| formula | symmetry | system | theory | remark | result |
|---|---|---|---|---|---|
| WTiInN2 | Cmcm | no spin | DFT-r2SCAN | - | E_f -0.78 eV per atom |
| Cu3TlO4 | Fm-3m | - | r2SCAN+U | - | resultant moment per magnetic site with spin orientations relaxed 0.00 μB |
| Ni4RhTaO8 | Immm | - | r2SCAN+U | - | atomic volume 10.8 Å³ per atom |
| Ru2BaO5 | P63mc | - | DFT-r2SCAN | - | net magnetic moment μ 0.00 μB per atom |
| B13O6S9 | P321 | - | r2SCAN+rVV10 | - | E_f -1.20 eV per atom |
| Mo9Si | P-1 | - | DFT-r2SCAN | - | E_f -0.06 eV per atom |
| TaHf2C2N | Immm | - | DFT-r2SCAN | - | E_f -1.23 eV per atom |
| (210)-oriented TiCa3BaAs4 surface | P-43n | - | DFT-r2SCAN | perhaps lowered by a distortion | surface energy γ 0.78 J m⁻² |